First-principles data

| formula | symmetry | case | observed | theory | remark | result |
|---|---|---|---|---|---|---|
| BN | F-43m, no. 216 | - | static permittivity = 7.1 (zincblende) | DFT (r2SCAN) | - | low-frequency dielectric constant 6.9 |
| CaGa2As2 | R-3m, no. 166 | at 300 K | - | DFT (r2SCAN) | - | median phonon mean free path for heat conduction 31 nm; median vg of heat-carrying phonons 2.3 km s⁻¹; median lifetime of the phonons responsible for heat conduction 12 ps |
| In3SbS6 | P21/m, no. 11 | p-type conduction | - | HSE06 + spin-orbit coupling | - | Seebeck coefficient at 600 K and a carrier concentration of 1e+18 cm⁻³ 704 μV K⁻¹; Seebeck coefficient at 600 K and a carrier concentration of 1e+19 cm⁻³ 506 μV K⁻¹; Seebeck coefficient at 600 K and a carrier concentration of 1e+20 cm⁻³ 309 μV K⁻¹; Seebeck coefficient at 600 K and a carrier concentration of 1e+21 cm⁻³ 125 μV K⁻¹ |
| BeCdSi2P4 | I-4, no. 82 | p-type conduction | - | r²SCAN + spin-orbit coupling | - | Seebeck coefficient at 900 K and a carrier concentration of 1e+18 cm⁻³ 731 μV K⁻¹; Seebeck coefficient at 900 K and a carrier concentration of 1e+19 cm⁻³ 533 μV K⁻¹; Seebeck coefficient at 900 K and a carrier concentration of 1e+20 cm⁻³ 340 μV K⁻¹; Seebeck coefficient at 900 K and a carrier concentration of 1e+21 cm⁻³ 172 μV K⁻¹ |
| NiSO4 | Pmn21, no. 31 | at 600 K | - | r²SCAN+U | - | κ_lat 3.2 W/mK; lattice thermal conductivity without isotope scattering 3.3 W/mK; lattice thermal conductivity including grain-boundary scattering (100 nm grains) 2.6 W/mK; lattice heat diffusivity 0.95 mm²/s; isochoric heat capacity Cv 3.40 MJ/(m³ K); heat-capacity-weighted relative anharmonic linewidth (% of phonon frequency) 3.7 |
| PtOF2 | Pca21, no. 29 | - | - | r²SCAN+rVV10 and r²SCAN | - | wavenumber ν̃ of the most intense IR line 514 cm⁻¹; maximum IR mode intensity 260 km/mol; combined IR intensity of all vibrational modes 839 km/mol; highest LO frequency of the IR-active modes 717 cm⁻¹ |
| CaTiTeO6 | P-31c, no. 163 | CB electrons | - | HSE06 + spin-orbit coupling | - | Seebeck coefficient at 300 K and a carrier concentration of 1e+18 cm⁻³ -566 μV K⁻¹; Seebeck coefficient at 300 K and a carrier concentration of 1e+19 cm⁻³ -370 μV K⁻¹; Seebeck coefficient at 300 K and a carrier concentration of 1e+20 cm⁻³ -186 μV K⁻¹; Seebeck coefficient at 300 K and a carrier concentration of 1e+21 cm⁻³ -45 μV K⁻¹ |
| Ba2ScInS5 | Cmc21, no. 36 | - | - | r²SCAN and r²SCAN+rVV10 | - | electronic dielectric constant 5.54; ionic dielectric constant 8.41; n 2.35; refractive index anisotropy (Δn) 0.092; R (below Eg) 0.163; electronic polarizability αe 33.0 Å³ per formula unit |
| CaLu2O4 | Fd-3m, no. 227 | at 600 K | - | DFT (r2SCAN) | - | frequency at which the normalised accumulated lattice thermal conductivity reaches 50% 47 cm⁻¹; frequency at which the normalised accumulated lattice thermal conductivity reaches 90% 102 cm⁻¹ |
| Ag2CdSiTeSe3 | Cm, no. 8 | - | - | r²SCAN and r²SCAN+rVV10 | - | low-frequency dielectric constant 10.7 |
| BaCo2(PO4)2 | P21/c, no. 14 | - | - | r²SCAN+U and HSE06 | - | wavenumber ν̃ of the most intense IR line 1023 cm⁻¹; maximum IR mode intensity 1821 km/mol; combined IR intensity of all vibrational modes 7860 km/mol; highest LO frequency of the IR-active modes 1157 cm⁻¹ |
| Al5P3Se3 | Pmm2, no. 25 | - | - | DFT (r2SCAN) | - | Kurtz–Perry effective second-harmonic generation coefficient dKP 12.5 pm/V; d_max for E(2ω) ∥ E(ω) 17.5 pm/V; nonlinear optical Miller delta δM 0.081 pm/V |
| Li4SnS4 | Pnma | electrons | - | HSE06 + spin-orbit coupling | - | maximum power factor per unit relaxation time (PF/τ) at 300 K 16 ×10¹⁰ W/(m K² s); maximum power factor per unit relaxation time (PF/τ) at 600 K 27 ×10¹⁰ W/(m K² s); maximum power factor per unit relaxation time (PF/τ) at 900 K 33 ×10¹⁰ W/(m K² s) |
| Li4SrN2 | I41/amd | electrons | - | HSE06 + spin-orbit coupling | - | Seebeck coefficient at 900 K and a carrier concentration of 1e+18 cm⁻³ -489 μV K⁻¹; Seebeck coefficient at 900 K and a carrier concentration of 1e+19 cm⁻³ -295 μV K⁻¹; Seebeck coefficient at 900 K and a carrier concentration of 1e+20 cm⁻³ -131 μV K⁻¹ |
| olivine-type Ca2SiSe4 | - | - | - | r²SCAN+rVV10 | - | Ca RMS displacement per axis at 298 K 0.127 Å; Si RMS displacement per axis at 298 K 0.104 Å; Se RMS displacement per axis at 298 K 0.120 Å |
| WO2F2 | Pmc21, no. 26 | CB electrons | - | HSE06 + spin-orbit coupling | - | maximum power factor per unit relaxation time (PF/τ) at 300 K 9.8 ×10¹⁰ W/(m K² s); maximum power factor per unit relaxation time (PF/τ) at 600 K 19 ×10¹⁰ W/(m K² s); maximum power factor per unit relaxation time (PF/τ) at 900 K 28 ×10¹⁰ W/(m K² s) |
| Ca2NbN3 | Cmc21, no. 36 | - | - | DFT (r2SCAN) | - | cv at 298 K 0.533 kJ/(kg K) |
| DyRu4B4 | I41/acd | - | - | DFT (PBEsol) | - | room-temperature resistivity 150.0 uOhm cm |
| Rb2PtS2 | Immm, no. 71 | - | - | r²SCAN+rVV10 | - | square root of the a-axis mean-square displacement of Rb at 298 K 0.123 Å; RMS atomic displacement (Rb, b axis, 298 K) 0.140 Å; 298 K rms displacement ⟨u_c²⟩^(1/2) of rubidium atoms 0.122 Å; square root of the a-axis mean-square displacement of Pt at 298 K 0.072 Å; RMS atomic displacement (Pt, b axis, 298 K) 0.095 Å; 298 K rms displacement ⟨u_c²⟩^(1/2) of platinum atoms 0.099 Å |
| SrMg2As2 | P-3m1 | - | - | r²SCAN+rVV10 and r²SCAN | - | average LO phonon energy 29 meV |
| scheelite SrWO4 | I41/a, no. 88 | - | - | DFT (r2SCAN) | - | mean linear expansion coefficient α at 1000 K 13.2 10⁻⁶/K |
| alpha-CaCr2O4 | - | - | - | r²SCAN+U | - | avg. on-site spring constant k of Ca 138 N/m; avg. on-site spring constant k of Cr 378 N/m; avg. on-site spring constant k of O 221 N/m |
| Ge3Te2Se | P3m1 | at 300 K | - | r²SCAN+rVV10 | - | frequency at which the normalised accumulated lattice thermal conductivity reaches 50% 51 cm⁻¹; frequency at which the normalised accumulated lattice thermal conductivity reaches 90% 116 cm⁻¹ |
| Ca4Al6O12(SO4) | I-4, no. 82 | - | - | DFT (r2SCAN) | has imaginary modes | most imaginary phonon frequency -29 cm⁻¹; highest lattice vibrational frequency 1152 cm⁻¹; highest long-wavelength LO phonon frequency ωLO 1152 cm⁻¹ |